First-principles data

TlAcSe2 (Fm-3m) by optB86b-vdW -> volume per atom 27.4 Å³/atom
Sr<sub>3</sub>Br<sub>2</sub>F<sub>4</sub> (I4/mmm) by HSE06 hybrid DFT -> net spin moment 0.00 μ_B/atom
Mn6Ru2Cu (I4/mmm) by r2SCAN meta-GGA -> formation energy -0.12 eV/atom
Ni<sub>3</sub>Y<sub>4</sub>La<sub>3</sub> (P6<sub>3</sub>mc) by GGA-PBEsol -> net spin moment 0.00 μ_B/atom
MoGaFe<sub>2</sub>O<sub>6</sub> (R3) by HSE06 hybrid DFT -> calculated minimum direct band gap 1.41 eV, mass density 6.00 g cm⁻³
VScH<sub>4</sub> (P6<sub>3</sub>/mmc) by r2SCAN meta-GGA -> largest atomic magnetic moment 1.21 μB, spontaneous magnetization 0.24 T, modulus of the electron spin polarization P(E<sub>F</sub>) 1 %, lowest energy among non-FM spin configurations, referenced to FM 11 meV per magnetic atom
N<sub>2</sub>S<sub>6</sub>O<sub>3</sub> (P1) by PBE+D3 -> formation energy -0.09 eV/atom
Cr<sub>2</sub>NiS<sub>4</sub> (I4<sub>1</sub>/amd) by r2SCAN meta-GGA -> volume per atom 16.8 Å³/atom
Nb<sub>2</sub>Ti<sub>4</sub>Mg<sub>3</sub>N<sub>9</sub> (I4<sub>1</sub>/a) by r2SCAN meta-GGA -> mass density 5.39 g cm⁻³, energy above the convex hull of competing phases 54 meV atom⁻¹, cohesive energy E<sub>c</sub> 5.98 eV/atom, electronic DOS g(E<sub>F</sub>) 0.31 per eV per atom
C15 Ni<sub>2</sub>Zr by GGA-PBE -> G-modulus 73.9 GPa, E 193 GPa
Ni5Be4P (C2/m) by r2SCAN meta-GGA -> formation energy -0.44 eV/atom
LuO<sub>2</sub>H (P2<sub>1</sub>/m) by r²SCAN+D4 -> net spin moment 0.00 μ_B/atom
FeMn<sub>2</sub>KS<sub>4</sub> (C2/m) by r2SCAN meta-GGA -> net spin moment 0.00 μ_B/atom
Rb2GeBr6 (Fm-3m), start: r²SCAN by GW (G0W0 from r²SCAN) -> calculated E<sub>g</sub> 2.76 eV
Eu<sub>3</sub>O<sub>4</sub>H<sub>2</sub> (R-3m) by GGA-PBE -> mass density 6.77 g cm⁻³, energy above the convex hull of competing phases 17 meV atom⁻¹, cohesive energy E<sub>c</sub> 4.75 eV/atom, electronic DOS g(E<sub>F</sub>) 0.38 per eV per atom
AuBiS<sub>2</sub> (P3<sub>1</sub>21) by r²SCAN+rVV10 -> bulk modulus B<sub>0</sub> 32 GPa